Computed values

crystal  space group  method  elastic constant C44 [GPa]  Poisson's ratio (Hill average)  longitudinal speed of sound in a polycrystal [km/s]  transverse speed of sound in a polycrystal [km/s]  elastic Debye temperature [K]
ScInCu2O4  No. 164  MACE-MPA-0 (machine-learned potential)  15.25  0.366  5.684  2.611  365.8